Compound  Symmetry  lab value  Method  Result
BiN$_{2}$Nd$_{2}$  I4/mmm, #139  -  r²SCAN+rVV10  mass density 7.49 g cm⁻³; energy relative to competing phases 471 meV per atom; DOS at E$_{F}$ 0.43 per eV per atom
MgRhSm$_{4}$  F$\bar{4}$3m, #216  -  r²SCAN  mass density 7.13 g cm⁻³; DOS at E$_{F}$ 0.70 per eV per atom
O$_{4}$SnTi  Cmm2, #35  -  r²SCAN  mass density 5.65 g cm⁻³; energy relative to competing phases 24 meV per atom; cohesive energy E$_{c}$ 5.79 eV per atom
InS  I4/mcm  InS (Pnnm): density 5.18 g/cm³  r²SCAN  mass density 4.76 g cm⁻³; energy relative to competing phases 132 meV per atom; cohesive energy E$_{c}$ 3.25 eV per atom
BaSeSn2Te2  I4/mmm  -  r²SCAN+rVV10  mass density 5.85 g cm⁻³; energy relative to competing phases 51 meV per atom; cohesive energy E$_{c}$ 3.75 eV per atom
Cu2InO4  R-3m  -  r²SCAN  mass density 6.40 g cm⁻³; energy relative to competing phases 54 meV per atom; cohesive energy E$_{c}$ 4.13 eV per atom; DOS at E$_{F}$ 0.47 per eV per atom
Pd4S  P-421c  density 10.27 g/cm³ (single crystal, 298 K)  r²SCAN  mass density 10.20 g cm⁻³; energy relative to competing phases -2 meV per atom; cohesive energy E$_{c}$ 4.09 eV per atom; DOS at E$_{F}$ 0.49 per eV per atom
CNRe$_{2}$W$_{4}$  P$\bar{6}$m2, #187  -  r²SCAN  mass density 18.30 g cm⁻³; cohesive energy E$_{c}$ 7.48 eV per atom; DOS at E$_{F}$ 0.519 per eV per atom